InGaZnO4 (R3m) with Y on 11.1% of the Zn sites (1.4×10²¹ cm⁻³), crystal with Ga and Zn in separate layers, periodic array of neutral dopants, at the undoped r2SCAN lattice, no spin-orbit coupling
functional: TASK on r²SCAN geometries
remark: the same calculation in HSE06 missed its lab check
calculated change in the band gap on doping (between the host-like band edges): 0.161 eV

2H-MoTe2 (P63/mmc) with S on 1% of the Te sites (2.6×10²⁰ cm⁻³), bulk layered crystal, periodic array of neutral dopants, at the undoped r2SCAN+rVV10 lattice, no spin-orbit coupling
functional: TASK on r²SCAN+rVV10 geometries
remark: the same calculation in HSE06 missed its lab check
calculated change in the band gap on doping (between the host-like band edges): -0.003 eV

substitutionally In-doped w-CdS (P6₃mc), In_Cd at 1.39% site fraction of the Cd sublattice, 2.8×10²⁰ cm⁻³, periodic array of neutral dopants, at the undoped r2SCAN+rVV10 lattice, no spin-orbit coupling
functional: TASK on r²SCAN geometries
remark: the same calculation in HSE06 missed its lab check
calculated change in the band gap on doping (between the host-like band edges): -0.069 eV

2H-WSe₂:P (P63/mmc, [P] = 6.7×10²⁰ cm⁻³, 2.08% of Se sites), bulk layered crystal, periodic array of neutral dopants, at the undoped r2SCAN+rVV10 lattice, no spin-orbit coupling
functional: HSE06 on r²SCAN+rVV10 geometries
remark: this method missed its lab check
calculated change in the band gap on doping (between the host-like band edges): -0.138 eV

AlP:Cd (F-43m, N_Cd = 7.6×10²⁰ cm⁻³, 3.12% of Al sites), periodic array of neutral dopants, at the undoped r2SCAN lattice, no spin-orbit coupling
functional: TASK on r²SCAN geometries
remark: the same calculation in HSE06 missed its lab check
calculated change in the band gap on doping (between the host-like band edges): -0.113 eV

InGaZnO₄ (space group R3m) with 6.25% Ce substitution on the Ga sublattice (7.7×10²⁰ cm⁻³), crystal with Ga and Zn in separate layers, periodic array of neutral dopants, at the undoped r2SCAN lattice, no spin-orbit coupling
functional: r2SCAN
remark: not checked against measurements; its carriers are neither clearly free nor bound
calculated change in the band gap on doping (between the host-like band edges): 0.066 eV

InGaZnO₄ (space group R3m) with 4% W substitution on the Ga sublattice (4.9×10²⁰ cm⁻³), crystal with Ga and Zn in separate layers, periodic array of neutral dopants, at the undoped r2SCAN lattice, site symmetry 3m, no spin-orbit coupling
functional: r2SCAN
remark: the same calculation in HSE06 missed its lab check; another form is close in energy, and other methods may prefer it
calculated change in the band gap on doping (between the host-like band edges): 0.020 eV

BP:Si (F-43m, N_Si = 6.7×10²⁰ cm⁻³, 1.56% of B sites), periodic array of neutral dopants, at the undoped r2SCAN lattice, no spin-orbit coupling
functional: HSE06 on r²SCAN geometries
remark: this method missed its lab check
calculated change in the band gap on doping (between the host-like band edges): -0.066 eV

W_Ti-doped cubic SrTiO₃ (Pm-3m) at 3.7% Ti-site occupancy (6.2×10^20 cm^-3), periodic array of neutral dopants, at the undoped r2SCAN lattice, no spin-orbit coupling
functional: r2SCAN
remark: the same calculation in HSE06 missed its lab check
calculated change in the band gap on doping (between the host-like band edges): 0.026 eV

substitutionally I-doped w-CdSe (P6₃mc), I_Se at 2.78% site fraction of the Se sublattice, 4.9×10²⁰ cm⁻³, periodic array of neutral dopants, at the undoped r2SCAN+rVV10 lattice, no spin-orbit coupling
functional: r2SCAN
remark: the same calculation in HSE06 missed its lab check
calculated change in the band gap on doping (between the host-like band edges): 0.007 eV

Si-doped BAs (F-43m, 6.25% of B sites substituted, 2.3×10²¹ cm⁻³), periodic array of neutral dopants, at the undoped r2SCAN lattice, no spin-orbit coupling
functional: r2SCAN
remark: the same calculation in HSE06 missed its lab check
calculated change in the band gap on doping (between the host-like band edges): -0.113 eV

2H-MoSe₂ (space group P63/mmc) doped with 2.0×10²¹ cm⁻³ tellurium occupying 6.25% of the selenium sites, bulk layered crystal, periodic array of neutral dopants, at the undoped r2SCAN+rVV10 lattice, no spin-orbit coupling
functional: r²SCAN on r²SCAN+rVV10 geometries
remark: the same calculation in HSE06 missed its lab check
calculated change in the band gap on doping (between the host-like band edges): -0.051 eV

InSb:Se (F-43m, N_Se = 4.5×10²⁰ cm⁻³, 3.12% of Sb sites), periodic array of neutral dopants, at the undoped r2SCAN+rVV10 lattice, no spin-orbit coupling
functional: HSE06 on r²SCAN geometries
remark: this method missed its lab check
calculated change in the band gap on doping (between the host-like band edges): -0.127 eV

2H-MoS₂ (space group P63/mmc) doped with 2.3×10²¹ cm⁻³ iodine occupying 6.25% of the sulfur sites, bulk layered crystal, periodic array of neutral dopants, at the undoped r2SCAN+rVV10 lattice, no spin-orbit coupling
functional: r²SCAN on r²SCAN+rVV10 geometries
remark: the same calculation in HSE06 missed its lab check; its carriers are neither clearly free nor bound
calculated change in the band gap on doping (between the host-like band edges): -0.220 eV

Cd-doped BAs (F-43m, 3.12% of B sites substituted, 1.1×10²¹ cm⁻³), periodic array of neutral dopants, at the undoped r2SCAN lattice, no spin-orbit coupling
functional: r2SCAN
remark: the same calculation in HSE06 missed its lab check
calculated change in the band gap on doping (between the host-like band edges): -0.298 eV

GaP:In (F-43m, N_In = 7.7×10²⁰ cm⁻³, 3.12% of Ga sites), periodic array of neutral dopants, at the undoped r2SCAN lattice, no spin-orbit coupling
functional: LAK on r²SCAN geometries
remark: the same calculation in HSE06 missed its lab check
calculated change in the band gap on doping (between the host-like band edges): 0.006 eV

InAlP₂ in space group P-4m2 doped to 6.8×10²⁰ cm⁻³ with Se on the P sublattice (3.12% of sites), ordered alloy, periodic array of neutral dopants, at the undoped r2SCAN lattice, no spin-orbit coupling
functional: TASK on r²SCAN geometries
remark: the same calculation in HSE06 missed its lab check; the band edge that is followed isn't the host's outermost in this method
calculated change in the band gap on doping (between the host-like band edges): -0.013 eV

2H-MoTe₂:S (P63/mmc, [S] = 5.4×10²⁰ cm⁻³, 2.08% of Te sites), bulk layered crystal, periodic array of neutral dopants, at the undoped r2SCAN+rVV10 lattice, no spin-orbit coupling
functional: HSE06 on r²SCAN+rVV10 geometries
remark: this method missed its lab check
calculated change in the band gap on doping (between the host-like band edges): -0.004 eV

MgZnO₂ (Pmc21) with 6.25% of the Zn sites occupied by Ce (1.3×10²¹ cm⁻³), ordered alloy, periodic array of neutral dopants, at the undoped r2SCAN lattice, no spin-orbit coupling
functional: LAK on r²SCAN geometries
remark: the same calculation in HSE06 missed its lab check
calculated change in the band gap on doping (between the host-like band edges): 0.085 eV

substitutionally Br-doped w-CdS (P6₃mc), Br_S at 1.39% site fraction of the S sublattice, 2.8×10²⁰ cm⁻³, periodic array of neutral dopants, at the undoped r2SCAN+rVV10 lattice, no spin-orbit coupling
functional: TASK on r²SCAN geometries
remark: the same calculation in HSE06 missed its lab check
calculated change in the band gap on doping (between the host-like band edges): -0.029 eV

2H-MoS2 (P63/mmc) with Re on 4.17% of the Mo sites (7.7×10²⁰ cm⁻³), bulk layered crystal, periodic array of neutral dopants, at the undoped r2SCAN+rVV10 lattice, no spin-orbit coupling
functional: HSE06 on r²SCAN+rVV10 geometries
remark: this method missed its lab check
calculated change in the band gap on doping (between the host-like band edges): 0.002 eV

4H-SiC:O (P63mc, [O] = 1.3×10²¹ cm⁻³, 2.78% of C sites), periodic array of neutral dopants, site beside 4 Si (quasi-cubic), at the undoped r2SCAN lattice, site symmetry m, no spin-orbit coupling
functional: TASK on r²SCAN geometries
remark: not checked against measurements; another form is close in energy, and other methods may prefer it; other states lie between the host-like edges
calculated change in the band gap on doping (between the host-like band edges): 0.066 eV

C-substituted InN (P63mc, In-site dopant fraction 6.25%, dopant concentration 2.0×10²¹ cm⁻³), periodic array of neutral dopants, at the undoped r2SCAN lattice, site symmetry m, no spin-orbit coupling
functional: LAK on r²SCAN geometries
remark: the same calculation in HSE06 missed its lab check; the host is distorted throughout the cell
calculated change in the band gap on doping (between the host-like band edges): -0.126 eV

InAlP2 (P-4m2) with Ge on 1.56% of the P sites (3.4×10²⁰ cm⁻³), ordered alloy, periodic array of neutral dopants, at the undoped r2SCAN lattice, no spin-orbit coupling
functional: r2SCAN
remark: not checked against measurements; other states lie between the host-like edges
calculated change in the band gap on doping (between the host-like band edges): -0.042 eV